the TiO2-terminated (001) face of tetragonal SrTiO3, bare to begin with, after each of 2.5 O per nm² is replaced by 2 Cl (1.21 nm² surface cell) was studied in r2SCAN+rVV10, where its highest occupied energy level in the top half of the slab with respect to vacuum equals -7.90 eV and its lowest unoccupied eigenvalue of the upper half of the slab, aligned to the vacuum level equals -5.59 eV.